With r²SCAN+rVV10, from the optical spectrum, we obtain for CrB-type CaSi (space group No. 63) an ωp,intra of 2.74 eV.

Calculations on Ba₂CdAs₂ (space group No. 36) with the Wannier-Mott model (on r²SCAN's masses and permittivity) yield a Wannier-Mott exciton radius of 45.1 Å and a Wannier-Mott exciton binding energy of 0.017 eV.

With r²SCAN+rVV10, we obtain for Ba₃FeN₃ (space group No. 176) a net magnetization of 0.00 μ_B/atom.

With PBEsol, at 300 K with vibrations, we obtain for MgHfN₂ (space group No. 166) an atomic volume at 300 K with phonon contributions (PBEsol) of 11.25 Å^3/atom.

With PBE, we obtain for Ba₂AuBi₂ (space group No. 44) a net magnetization of 0.00 μ_B/atom.

Calculations on Tl₃SbTe₃ (space group No. 1) with r2SCAN yield an ε_elec from r2SCAN of 18.39.

With r2SCAN, we obtain for LiN3 (space group I-4m2) a net magnetization of 0.00 μ_B/atom.

With r2SCAN, we obtain for TlI₃ (space group No. 12) an electronic contribution to the dielectric constant of 8.63, a lowest zone-centre optical mode frequency of 19 1/cm, a max. Gamma-point phonon frequency (incl. LO/TO splitting) of 153 1/cm and an in-plane birefringence of 2.222.

Calculations on ZrNI (space group No. 14) with HSE06 yield a calculated direct band gap of 2.50 eV.

With r²SCAN+rVV10, we obtain for CsCdSb (space group No. 198) a net magnetization of 0.00 μ_B/atom.

With r2SCAN, we obtain for Sc₃AuBe₃Si₂ (space group No. 63) a ΔEf of -0.58 eV per atom.

With HSE06, we obtain for Pb2CdWO6 (space group R3) a calculated band gap Eg of 3.72 eV.

With r2SCAN, we obtain for InTiTaO₆ (space group No. 33) an average volume per atom of 11.5 Å^3/atom.

Calculations on K₂Ag₃BH₄ (space group No. 156) with r²SCAN+rVV10 yield an average volume per atom of 18.3 Å^3/atom.

Calculations on Ba2UO4Se2 (space group C2/m) with r2SCAN yield an average volume per atom of 21.1 Å^3/atom.

With r2SCAN, we obtain for WMo₄As₂Se₈ (space group No. 44) a total (electronic + ionic) dielectric constant of 12.8.

With HSE06, we obtain for HfSnO4 (space group P2/c) a net magnetization of 0.00 μ_B/atom.

With anisotropic Eliashberg theory in PBEsol, we obtain for LiSn (space group No. 199) an anisotropic Eliashberg Tc of 3.4 K.

Calculations on W₃CTe₃ (space group No. 176) (element: Te) with a learned potential, harmonic, on a structure that the potential relaxed and DFT didn't yield a frequency of the softest zone-centre optic mode with a machine-learning interatomic potential (negative when imaginary) of 56 1/cm, a maximum phonon frequency at Γ from a machine-learned interatomic potential (no NAC) of 532 1/cm, a lowest phonon frequency at cell-doubling wavevectors from a machine-learning potential (negative if imaginary) of 31 1/cm, a MLIP minimum phonon frequency ω_min (negative if imaginary, otherwise 0) of -18 1/cm and a phonon ω_max (MLIP) of 533 1/cm.

Calculations on ThPd₅ (space group No. 191) with r2SCAN yield a density of 11.67 g/cm3, a formation energy with respect to competing phases of 81 meV/atom, an atomization energy per atom of 5.03 eV per atom and a DOS at EF of 0.58 per eV per atom.

Calculations on LaRe₂Si₂ (space group No. 74) with r2SCAN yield a density of 10.17 g/cm3, a formation energy with respect to competing phases of -35 meV/atom, an atomization energy per atom of 6.26 eV per atom and a DOS at EF of 0.31 per eV per atom. When LaRe2Si2 (Imma) is measured, the density is 10.42 g/cm³ (single crystal, X-ray density, X-ray diffraction).

Calculations on SbBrF₂ (space group No. 40) with HSE06 yield a calculated direct band gap of 4.47 eV.

Calculations on DySI (space group No. 59) with r²SCAN+D4 yield a ΔEf of -2.09 eV per atom.

Calculations on BaSe₂ (space group No. 140) with r²SCAN+rVV10 yield an electron effective mass for density of states calculations of 1.49 mₑ, a m*e along the lightest axis of 0.36 mₑ, a largest principal value of the conduction-band effective mass tensor of 1.18 mₑ, an energy separation to the next conduction band at the CBM of 0.85 eV, a hole density-of-states effective mass of 0.70 mₑ and a minimum eigenvalue of the hole effective-mass tensor of 0.39 mₑ.